Within r2SCAN+SOC, Zr incorporated on the Ti sublattice in Ti₆Pt₇Al₁₆ [Fm3̄m] (1-in-6 replacement) is found to have an electronic DOS in a window of about ±0.4 eV centered on the Fermi energy of 0.280 states/eV per atom.
A neutral O monovacancy (next to 1 V) in VRuMo₂O₁₀ [P4] (28-atom supercell, elemental reference states) was studied in r2SCAN+rVV10, where its formation energy E_f equals 3.27 eV.
Within HISS+SOC, a sheet of UO2F2 [R-3m] (1 layer) is found to have a computed band-gap energy of 6.05 eV.
A (101̄0) slab of Hf₂Si [P6̄2m] (18.8 Å thick) was studied in SevenNet-l3i5 (machine-learned potential), where its E_surf equals 1.65 J/m2.
Within PET-MAD-S 1.6 (machine-learned potential), neutral Zn on the Al site in Zn₄Al₃ [P6₃/m] (Al-rich case, periodic cell with 28 atoms) is found to have a formation energy E_f of -0.15 eV.
K2CdGeSe4 [I-42m] was studied in HSE, where its computed band-gap energy equals 2.80 eV.
Within MACE-MPA-0 (machine-learned potential), Mn₆Fe₃CoGe₆ [P312] is found to have a shear sound speed (polycrystalline) of 2.747 km s⁻¹ and a Debye temperature from elastic wave velocities of 384.5 K.
Within PET-MAD-S 1.6 (machine-learned potential), Cu incorporated on the Ag sublattice in SrAu₂Ag₂ [I4/mmm] (1-in-10 replacement) is found to have an energy of substitution of 0.39 eV.
A (112̄0) slab of K₄ZnSb₂ [R3̄m] (11.9 Å thick) was studied in r²SCAN, where its E_vac − E_CBM equals 2.03 eV.
Within GGA-PBEsol, a (0 0 1) slab of SrCuSn₂ [Cmcm] (6.8 Å thick) is found to have a mean NN distance of 2.808 angstrom, a slab thickness d between the centres of the outermost atoms of 5.079 angstrom and a separation of the closest pair of atoms of 2.587 angstrom.
Within r²SCAN, a neutral Te monovacancy (site 2 of 7) in SnGe₇SeTe₇ [P1] (32-atom supercell, elemental reference states) (remark: doubtful: it includes the strain energy of another functional's geometry) is found to have a formation energy E_f of 1.44 eV.
SrMoO₄ [P2₁/c] was studied in MGGAC, where its computed band-gap energy equals 4.99 eV.
Fe incorporated on the Ni sublattice in NiB₂SiO₆ [R3̄] (1-in-7 replacement) was studied in GAM, where its cell spin magnetic moment equals 16 μ_B and its largest single-site spin moment (m_max) equals 3.764 μ_B.
Ti2Co3NiSi4 [C222] was studied in vdW-DF3-opt2, where its electronic DOS in a window of about ±0.4 eV centered on the Fermi energy equals 0.675 states/eV per atom.
ordered ZnSe₀.₁₂₅Te₀.₈₇₅ [Pmm2] was studied in M08-SO, where its computed band-gap energy equals 3.38 eV.
Within r2SCAN+SOC, a (0 1 0) slab of BeZnTe₂ [Cm] (8.2 Å thick) (remark: doubtful: it includes the strain energy of another functional's geometry) is found to have an E_surf of 0.35 J/m2.